{"formula": "TiAlN2", "sg": "I-42d, No. 122", "case": "neutral aluminum vacancy defect (v_Al), 32-atom simulation cell", "xc": "WC", "average DOS within approximately ±0.4 eV of the Fermi level [states/eV per atom]": 0.435}
{"formula": "Rh2ZnIn5", "sg": "P42/m, No. 84", "case": "neutral indium on the zinc site (In_Zn), 32-atom simulation cell", "xc": "r²SCAN+D3(BJ)-ATM+SOC", "average DOS within approximately ±0.4 eV of the Fermi level [states/eV per atom]": 0.312}
{"formula": "HfZr3N", "sg": "Pm-3m, No. 221", "case": "neutral hafnium vacancy defect (v_Hf), 40-atom simulation cell", "xc": "AM05", "average DOS within approximately ±0.4 eV of the Fermi level [states/eV per atom]": 0.857}
{"formula": "Pt2Pd3", "sg": "I4/mmm", "xc": "optB88-vdW", "average DOS within approximately ±0.4 eV of the Fermi level [states/eV per atom]": 1.665}
{"formula": "TaNb2Mo13", "sg": "P4/mmm, No. 123", "xc": "HSE06", "remark": "doubtful", "average DOS within approximately ±0.4 eV of the Fermi level [states/eV per atom]": 0.357}
{"formula": "NbWS2Se2", "sg": "P3m1", "case": "neutral Se vacancy (site 4 of 4), 48-atom cell", "xc": "r²SCAN+rVV10", "average DOS within approximately ±0.4 eV of the Fermi level [states/eV per atom]": 0.293}
{"formula": "LaPd6Cu6", "sg": "C2/m, No. 12", "case": "neutral palladium vacancy defect (v_Pd) (site 2 of 3), 26-atom simulation cell", "xc": "BEEF-vdW", "average DOS within approximately ±0.4 eV of the Fermi level [states/eV per atom]": 0.318}
{"formula": "ZrTi3V8", "sg": "P3m1, No. 156", "xc": "optPBE-vdW", "average DOS within approximately ±0.4 eV of the Fermi level [states/eV per atom]": 1.760}
{"formula": "Y2CuGa", "sg": "P4/mmm", "xc": "PBEsol", "average DOS within approximately ±0.4 eV of the Fermi level [states/eV per atom]": 0.722}
{"formula": "Co3AuSb12", "sg": "R-3, No. 148", "case": "neutral antimony vacancy defect (v_Sb) (next to 1 Au, 1 Co and 2 Sb), 32-atom simulation cell", "xc": "r2SCAN", "average DOS within approximately ±0.4 eV of the Fermi level [states/eV per atom]": 0.351}
{"formula": "CaMg11Pd", "sg": "C2/m, No. 12", "xc": "optB86b-vdW", "average DOS within approximately ±0.4 eV of the Fermi level [states/eV per atom]": 0.490}
{"formula": "Y3IrNi2Al3", "sg": "P31m", "case": "neutral Al interstitial, 27-atom cell", "xc": "r2SCAN", "average DOS within approximately ±0.4 eV of the Fermi level [states/eV per atom]": 0.580}
{"formula": "LaCePt8In2", "sg": "P-4m2, No. 115", "xc": "r²SCAN+rVV10", "average DOS within approximately ±0.4 eV of the Fermi level [states/eV per atom]": 0.906, "ΔE_mix vs. F-43m CePt4In and F-43m LaPt4In [meV/atom]": 2.854}
{"formula": "RuPtGa2", "sg": "P4/mmm, No. 123", "case": "neutral ruthenium on the gallium site (Ru_Ga), 32-atom simulation cell", "xc": "TASK", "remark": "doubtful: the average over energy may be far from the value at the Fermi level itself, and can even change the other way", "average DOS within approximately ±0.4 eV of the Fermi level [states/eV per atom]": 0.389}
{"formula": "Ti2V3C4", "sg": "C2/m", "case": "Cr substituting for V (5-fold site), 1 in 9", "xc": "HSE06", "average DOS within approximately ±0.4 eV of the Fermi level [states/eV per atom]": 0.290}
{"formula": "manganese aluminum", "sg": "Pm-3m, No. 221", "case": "platinum at the aluminum position (Pt_Al), 1 in every 16 substituted", "xc": "LDA", "average DOS within approximately ±0.4 eV of the Fermi level [states/eV per atom]": 1.236, "spin polarization near the Fermi level [%]": -55.26, "total spin magnetic moment of the cell [μB]": 33.02, "maximum site-projected spin moment [μB]": 2.082}
{"formula": "AgAl5", "sg": "P3m1, No. 156", "xc": "HSE06", "average DOS within approximately ±0.4 eV of the Fermi level [states/eV per atom]": 0.317}
{"formula": "Co3NiSi4", "sg": "P4/mmm, No. 123", "case": "iron at the cobalt position (Fe_Co) (site 3 of 3), x_Fe = 16.7%", "xc": "LDA", "average DOS within approximately ±0.4 eV of the Fermi level [states/eV per atom]": 0.637, "spin polarization near the Fermi level [%]": -18.78, "total spin magnetic moment of the cell [μB]": 2.558, "maximum site-projected spin moment [μB]": 0.997}
{"formula": "Ba2Ga3Sn", "sg": "Pmm2, No. 25", "case": "neutral barium vacancy defect (v_Ba) (next to 10 Ga and 2 Sn), 24-atom simulation cell", "xc": "PBEsol", "average DOS within approximately ±0.4 eV of the Fermi level [states/eV per atom]": 0.491}
{"formula": "Y2NbIr3", "sg": "P63/mmc, No. 194", "case": "tantalum at the yttrium position (Ta_Y), 1 in every 12 substituted", "xc": "r2SCAN", "average DOS within approximately ±0.4 eV of the Fermi level [states/eV per atom]": 0.649}
{"formula": "CrMoF6", "sg": "R-3, No. 148", "case": "neutral molybdenum vacancy defect (v_Mo), 32-atom simulation cell", "xc": "PBEsol", "average DOS within approximately ±0.4 eV of the Fermi level [states/eV per atom]": 0.473, "spin polarization near the Fermi level [%]": 99.94, "total spin magnetic moment of the cell [μB]": 18, "maximum site-projected spin moment [μB]": 2.665}
{"formula": "La3Ag4Sn2Ge2", "sg": "C2/m, No. 12", "case": "aluminum at the tin position (Al_Sn), 1 in every 6 substituted", "xc": "rev-vdW-DF2", "average DOS within approximately ±0.4 eV of the Fermi level [states/eV per atom]": 0.339}
{"formula": "Ca3Cu", "sg": "P4/mmm", "xc": "PBEsol", "average DOS within approximately ±0.4 eV of the Fermi level [states/eV per atom]": 0.927}
{"formula": "WMo3CrC5", "sg": "Amm2, No. 38", "case": "cobalt at the chromium position (Co_Cr), 1 in every 5 substituted", "xc": "PBEsol", "average DOS within approximately ±0.4 eV of the Fermi level [states/eV per atom]": 0.275}
{"formula": "AuAs2OF11", "sg": "P1, No. 1", "case": "middle pair", "xc": "r2SCAN", "average DOS within approximately ±0.4 eV of the Fermi level [states/eV per atom]": 0.011}
{"formula": "Nb4AlC2As", "sg": "P-6m2, No. 187", "case": "neutral arsenic on the niobium site (As_Nb) (site 2 of 2), 32-atom simulation cell", "xc": "r2SCAN", "average DOS within approximately ±0.4 eV of the Fermi level [states/eV per atom]": 0.380}
{"formula": "Ca2Pd3AuSi4", "sg": "P-4m2", "xc": "r2SCAN", "average DOS within approximately ±0.4 eV of the Fermi level [states/eV per atom]": 0.441}
{"formula": "ScZr9In2", "sg": "P4/mmm, No. 123", "case": "neutral zirconium on the indium site (Zr_In), 24-atom simulation cell", "xc": "HISS", "average DOS within approximately ±0.4 eV of the Fermi level [states/eV per atom]": 0.871}
{"formula": "orthorhombic copper germanium selenide", "xc": "LDA", "average DOS within approximately ±0.4 eV of the Fermi level [states/eV per atom]": 0.200}
{"formula": "plutonium disilicide", "sg": "P6/mmm, No. 191", "case": "neutral silicon vacancy defect (v_Si), 36-atom simulation cell", "xc": "r2SCAN", "remark": "not the ground state", "average DOS within approximately ±0.4 eV of the Fermi level [states/eV per atom]": 1.045, "spin polarization near the Fermi level [%]": 50.52, "maximum site-projected spin moment [μB]": 5.109}
{"formula": "Ti2FeIr2PdZnGa", "sg": "I212121", "xc": "v2-sregTM", "average DOS within approximately ±0.4 eV of the Fermi level [states/eV per atom]": 0.341, "spin polarization near the Fermi level [%]": 13.86, "maximum site-projected spin moment [μB]": 0.702}
{"formula": "Nb3Mo3CuAl", "sg": "R3, No. 146", "case": "platinum at the copper position (Pt_Cu), 1 in every 4 substituted", "xc": "vdW-DF3-opt1", "average DOS within approximately ±0.4 eV of the Fermi level [states/eV per atom]": 1.046}